Computed values

DFT-PBEsol predicts that Be₄GeOs in No. 216 has a lowest Γ-point phonon frequency excluding acoustic modes (imaginary reported as negative) of 174.7 cm^-1.

PET-OMat-S (machine-learned potential) gives Cr₂Ta₅ in No. 166 a lowest Γ-point phonon frequency excluding acoustic modes (imaginary reported as negative) of 104.7 cm^-1.

DFT-r2SCAN predicts that Tl2MgH4 in I4/mmm has a lowest Γ-point phonon frequency excluding acoustic modes (imaginary reported as negative) of -151.6 cm^-1.

HSE06+D3(BJ) gives C₆H₃F₅O₃Se in No. 2 (at 1.5 GPa) a lowest Γ-point phonon frequency excluding acoustic modes (imaginary reported as negative) of 19.90 cm^-1.

r2SCAN+D3(BJ)-ATM gives C₂₂H₃₂Se₄ in No. 2 a lowest Γ-point phonon frequency excluding acoustic modes (imaginary reported as negative) of 34.27 cm^-1.

PET-MAD-S 1.6 (machine-learned potential) gives Ga₂GeS₄ in No. 12 a lowest Γ-point phonon frequency excluding acoustic modes (imaginary reported as negative) of -55.00 cm^-1.

r2SCAN+D3(BJ) predicts that C20H10N2 in P-1 (at 4 GPa) has a lowest Γ-point phonon frequency excluding acoustic modes (imaginary reported as negative) of 62.35 cm^-1.

DFT-PBEsol gives Co3IrGe4 in C2/m a lowest Γ-point phonon frequency excluding acoustic modes (imaginary reported as negative) of 19.96 cm^-1.

MACE-MPA-0 (machine-learned potential) gives CuNi₂Sn₄ in No. 166 a lowest Γ-point phonon frequency excluding acoustic modes (imaginary reported as negative) of 66.52 cm^-1.

PET-MAD-S 1.6+D3(BJ) (machine-learned potential) gives As₄C₅ in No. 161 a lowest Γ-point phonon frequency excluding acoustic modes (imaginary reported as negative) of 44.24 cm^-1.

BEEF-vdW gives O₄SiSr₂ in No. 139 a lowest Γ-point phonon frequency excluding acoustic modes (imaginary reported as negative) of 141.9 cm^-1.

r2SCAN+D3(BJ) predicts that Se₂SnZn in No. 156 has a lowest Γ-point phonon frequency excluding acoustic modes (imaginary reported as negative) of 19.12 cm^-1.

MACE-MPA-0 (machine-learned potential) predicts that TiSiC2 in P63mc has a lowest Γ-point phonon frequency excluding acoustic modes (imaginary reported as negative) of 115.8 cm^-1.

DFT-HSE06 predicts that UAl3 in Pm-3m (remark: not the ground state; doubtful) has a lowest Γ-point phonon frequency excluding acoustic modes (imaginary reported as negative) of 166.3 cm^-1.

MACE-MPA-0 (machine-learned potential) predicts that BaSc2HfO6 in P4/mmm has a lowest Γ-point phonon frequency excluding acoustic modes (imaginary reported as negative) of -252.0 cm^-1.

SevenNet-l3i5 (machine-learned potential) gives La₃Mg₄Sc in No. 123 a lowest Γ-point phonon frequency excluding acoustic modes (imaginary reported as negative) of 42.85 cm^-1.

DFT-PBEsol predicts that InMg₂Pt₂Zn in No. 115 has a lowest Γ-point phonon frequency excluding acoustic modes (imaginary reported as negative) of 71.31 cm^-1.

PET-OMat-S (machine-learned potential) predicts that H₆MnRb₃ in No. 225 has a lowest Γ-point phonon frequency excluding acoustic modes (imaginary reported as negative) of 67.88 cm^-1.

SevenNet-l3i5 (machine-learned potential) predicts that La₂O₂Ta₂TiZn in No. 115 has a lowest Γ-point phonon frequency excluding acoustic modes (imaginary reported as negative) of 36.28 cm^-1.

rVV10 predicts that C₁₆H₁₂N₂O₈PtS₄ in No. 2 (at 2 GPa) has a lowest Γ-point phonon frequency excluding acoustic modes (imaginary reported as negative) of 65.45 cm^-1.

DFT-r2SCAN predicts that Co₂NiPd in No. 129 has a lowest Γ-point phonon frequency excluding acoustic modes (imaginary reported as negative) of 75.30 cm^-1.

CHGNet 0.3.0 (machine-learned potential) gives FeO₃Sb in No. 161 (remark: not the ground state) a lowest Γ-point phonon frequency excluding acoustic modes (imaginary reported as negative) of 76.47 cm^-1.

DFT-PBEsol predicts that CrSn₁₂ in No. 204 has a lowest Γ-point phonon frequency excluding acoustic modes (imaginary reported as negative) of 45.52 cm^-1.

PET-OMat-S (machine-learned potential) gives Hf5Pt3 in P4/mmm a lowest Γ-point phonon frequency excluding acoustic modes (imaginary reported as negative) of 38.60 cm^-1.

DFT (LDA) predicts that LiRhSiZr in No. 216 has a lowest Γ-point phonon frequency excluding acoustic modes (imaginary reported as negative) of 223.3 cm^-1.

DFT-PBEsol gives FeNbO₆Sr₂ in No. 12 (remark: not the ground state) a lowest Γ-point phonon frequency excluding acoustic modes (imaginary reported as negative) of 36.50 cm^-1.

DFT-PBEsol gives FeRhCo2 in P4/mmm a lowest Γ-point phonon frequency excluding acoustic modes (imaginary reported as negative) of 159.5 cm^-1.

PET-OMat-S (machine-learned potential) predicts that V5Pd7 in C2/m has a lowest Γ-point phonon frequency excluding acoustic modes (imaginary reported as negative) of 75.74 cm^-1.

SevenNet-l3i5 (machine-learned potential) predicts that Ti5VFe6 in Immm has a lowest Γ-point phonon frequency excluding acoustic modes (imaginary reported as negative) of 115.4 cm^-1.

HSE06+D3(BJ) gives C₂N₂O₆S₂ in No. 15 (at 1.5 GPa) a lowest Γ-point phonon frequency excluding acoustic modes (imaginary reported as negative) of 58.80 cm^-1.

DFT-r2SCAN predicts that C₂NiSc in No. 38 has a lowest Γ-point phonon frequency excluding acoustic modes (imaginary reported as negative) of 217.6 cm^-1.

DFT-HSE06 gives Cu₄MgZr in No. 216 a lowest Γ-point phonon frequency excluding acoustic modes (imaginary reported as negative) of 106.9 cm^-1.